formula	method	surface energy per unit area [J m⁻²]
(21-32)-oriented CaCu5-type YCo<sub>5</sub> surface	DFT (r2SCAN)	2.10